DFT results

Compound, System, Method, Remark, Result
Si(001)-2×1 without spectator adsorbates, "band of the C-H stretch of CH bonded to three Si (one mode per cell) at the reacting site before the step Cl* + H* → HCl(g) (at neighbouring atoms of two dimers in one row (Si-Cl and C-H)), 2.4 nm² supercell", PBEsol, not checked against measurements, infrared band strength per cell for out-of-plane polarisation 0.7 km/mol
m-ZrO2(-111) surface without adsorbates, "band of the Mo-O stretch of O bonded to Mo and two Zr (one mode per cell) at the reacting site after the step MoO2Cl2 → MoO2Cl* + Cl*, 1.3 nm² supercell", r²SCAN+rVV10, not checked against measurements; the product may have lower forms, infrared band strength per cell for out-of-plane polarisation 43 km/mol
"α-Al2O3(0001) (hydroxylated, bridging OH: 15.3 nm⁻²)", "band of the O-H stretch of OH bonded to two Al (one mode per cell) at the reacting site after the step O-H* + Ru(EtCp)2 → O-Ru(EtCp)* + EtCpH, 1.4 nm² supercell", PBEsol, "not checked against measurements; the product may have lower forms; rough, from few k-points", "infrared intensity per cell, sum of the two in-plane polarizations 3.3 km/mol"
bare Mo(110), "band of the Al-C stretch of CH3 bonded to Al (one mode per cell) at the reacting site after the step AlMe3 → AlMe2* + Me*, 1.1 nm² cell", r²SCAN+rVV10, not checked against measurements; the product may have lower forms, infrared band strength per cell for out-of-plane polarisation 13 km/mol